{"formula": "film of MgCu2-type YNi2(111) on corundum-type Cr2O3(0001)", "xc": "r²SCAN+rVV10", "remark": "this method failed a lab check: work of separation", "work of separation [J/m²]": 3.35}